Computed values

Ru2GaAl in P4/mmm was studied in r²SCAN, where its interband ε2 (3 eV) equals 12 and its interband ε2 (5 eV) equals 5.6.
TiNb5C4 in C2/m was studied in r²SCAN, where its interband ε2 (0.5 eV) equals 48, its interband ε2 (0.75 eV) equals 35, its interband ε2 (1 eV) equals 28, its interband ε2 (1.25 eV) equals 30, its interband ε2 (1.5 eV) equals 27 and its interband ε2 (2 eV) equals 21.
Within r²SCAN, Al1 Au1 Ga1 in P4_2/mmc is found to have an interband ε2 (3 eV) of 14 and an interband ε2 (5 eV) of 5.8.
Cu4 In8 Y1 in I4/mmm was studied in r²SCAN, where its interband ε2 (0.5 eV) equals 106, its interband ε2 (0.75 eV) equals 73, its interband ε2 (1 eV) equals 64, its interband ε2 (1.25 eV) equals 62, its interband ε2 (1.5 eV) equals 49 and its interband ε2 (2 eV) equals 33.
Nb5Zn in Cmmm was studied in r²SCAN, where its interband ε2 (3 eV) equals 19 and its interband ε2 (5 eV) equals 13.
Mo8 P5 in Pm was studied in r²SCAN, where its interband ε2 (3 eV) equals 21 and its interband ε2 (5 eV) equals 11.
Within r²SCAN, Sr2ScPd4Ge3 in P-4m2 is found to have an interband ε2 (3 eV) of 7.7 and an interband ε2 (5 eV) of 6.0.
Dy1 Rh1 Zn1 in Pnma was studied in r²SCAN, where its interband ε2 (3 eV) equals 16 and its interband ε2 (5 eV) equals 5.9.
Within r²SCAN, Sm2Cu2In in P4/mbm is found to have an interband ε2 (0.5 eV) of 63, an interband ε2 (0.75 eV) of 41, an interband ε2 (1 eV) of 35, an interband ε2 (1.25 eV) of 26, an interband ε2 (1.5 eV) of 18 and an interband ε2 (2 eV) of 14.
Ga3 In5 Mg3 in P-62m was studied in r²SCAN, where its interband ε2 (0.5 eV) equals 144, its interband ε2 (0.75 eV) equals 104, its interband ε2 (1 eV) equals 77, its interband ε2 (1.25 eV) equals 46, its interband ε2 (1.5 eV) equals 38 and its interband ε2 (2 eV) equals 15.
Within r²SCAN, Al2 In1 Ir3 in P4/mmm is found to have an interband ε2 (3 eV) of 12 and an interband ε2 (5 eV) of 8.1.
Within r²SCAN, Ge1 Rh2 Y5 in I4/mcm is found to have an interband ε2 (3 eV) of 13 and an interband ε2 (5 eV) of 7.0.
Within r²SCAN, Au10 Sn1 Sr1 in Pmmm is found to have an interband ε2 (0.5 eV) of 78, an interband ε2 (0.75 eV) of 57, an interband ε2 (1 eV) of 44, an interband ε2 (1.25 eV) of 32, an interband ε2 (1.5 eV) of 20 and an interband ε2 (2 eV) of 12.
S8 Ta4 Zr1 in P6_3/mmc was studied in r²SCAN, where its interband ε2 (3 eV) equals 8.5 and its interband ε2 (5 eV) equals 8.6.
Bi1 C1 Y2 in R-3m was studied in r²SCAN, where its interband ε2 (3 eV) equals 7.1 and its interband ε2 (5 eV) equals 8.2.
Cu2 Sc1 Se3 in C2/m was studied in r²SCAN, where its interband ε2 (0.5 eV) equals 27, its interband ε2 (0.75 eV) equals 11, its interband ε2 (1 eV) equals 3.9, its interband ε2 (1.25 eV) equals 2.4, its interband ε2 (1.5 eV) equals 2.3 and its interband ε2 (2 eV) equals 3.4.
Fe4 Hf1 Ta1 in F-43m was studied in r²SCAN, where its interband ε2 (0.5 eV) equals 44, its interband ε2 (0.75 eV) equals 31, its interband ε2 (1 eV) equals 30, its interband ε2 (1.25 eV) equals 32, its interband ε2 (1.5 eV) equals 34 and its interband ε2 (2 eV) equals 34.
Pd1 Pt4 Sb3 Sr2 in P-4m2 was studied in r²SCAN, where its interband ε2 (0.5 eV) equals 38, its interband ε2 (0.75 eV) equals 26, its interband ε2 (1 eV) equals 17, its interband ε2 (1.25 eV) equals 14, its interband ε2 (1.5 eV) equals 16 and its interband ε2 (2 eV) equals 16.
O1 Pt1 Sc2 Zr1 in P4/mmm was studied in r²SCAN, where its interband ε2 (3 eV) equals 6.0 and its interband ε2 (5 eV) equals 9.1.
Within r²SCAN, VFeCoSi in F-43m is found to have an interband ε2 (3 eV) of 30 and an interband ε2 (5 eV) of 8.7.
Within r²SCAN, CaPdAuGa2 in P4/nmm is found to have an interband ε2 (3 eV) of 6.4 and an interband ε2 (5 eV) of 6.5.
La2BiNF in I-4m2 was studied in r²SCAN, where its interband ε2 (3 eV) equals 6.6 and its interband ε2 (5 eV) equals 8.2.
Within r²SCAN, Cu5Te6 in C2/m is found to have an interband ε2 (0.5 eV) of 138, an interband ε2 (0.75 eV) of 81, an interband ε2 (1 eV) of 42, an interband ε2 (1.25 eV) of 21, an interband ε2 (1.5 eV) of 12 and an interband ε2 (2 eV) of 4.7.
BaLaMg2 in P4/mmm was studied in r²SCAN, where its interband ε2 (0.5 eV) equals 52, its interband ε2 (0.75 eV) equals 42, its interband ε2 (1 eV) equals 26, its interband ε2 (1.25 eV) equals 20, its interband ε2 (1.5 eV) equals 18 and its interband ε2 (2 eV) equals 14.
Within r²SCAN, BaRuRhP2 in I-4m2 is found to have an interband ε2 (0.5 eV) of 10, an interband ε2 (0.75 eV) of 4.9, an interband ε2 (1 eV) of 8.5, an interband ε2 (1.25 eV) of 16, an interband ε2 (1.5 eV) of 15 and an interband ε2 (2 eV) of 14.
Within r²SCAN, Ca3 In3 Pt1 Sn2 in P-62m is found to have an interband ε2 (3 eV) of 13 and an interband ε2 (5 eV) of 5.9.
Au4 La1 Sn12 in Im-3 was studied in r²SCAN, where its interband ε2 (3 eV) equals 15 and its interband ε2 (5 eV) equals 4.9.
Within r²SCAN, Ag3 Mg2 Pd4 in C2/m is found to have an interband ε2 (0.5 eV) of 73, an interband ε2 (0.75 eV) of 29, an interband ε2 (1 eV) of 20, an interband ε2 (1.25 eV) of 17, an interband ε2 (1.5 eV) of 14 and an interband ε2 (2 eV) of 13.
Within r²SCAN, Cu1 S1 Sb1 in Pnma is found to have an interband ε2 (0.5 eV) of 3.9, an interband ε2 (0.75 eV) of 7.4, an interband ε2 (1 eV) of 6.1, an interband ε2 (1.25 eV) of 7.0, an interband ε2 (1.5 eV) of 6.4 and an interband ε2 (2 eV) of 11.
Within r²SCAN, Sr6CaSn3N2 in Cmmm is found to have an interband ε2 (0.5 eV) of 5.9, an interband ε2 (0.75 eV) of 4.9, an interband ε2 (1 eV) of 5.3, an interband ε2 (1.25 eV) of 8.8, an interband ε2 (1.5 eV) of 16 and an interband ε2 (2 eV) of 11.
Within r²SCAN, Zr3Ni4Al2 in C2/m is found to have an interband ε2 (3 eV) of 13 and an interband ε2 (5 eV) of 8.5.
Within r²SCAN, Ga4 Ge1 Mg2 in I4/mmm is found to have an interband ε2 (0.5 eV) of 57, an interband ε2 (0.75 eV) of 45, an interband ε2 (1 eV) of 47, an interband ε2 (1.25 eV) of 49, an interband ε2 (1.5 eV) of 41 and an interband ε2 (2 eV) of 41.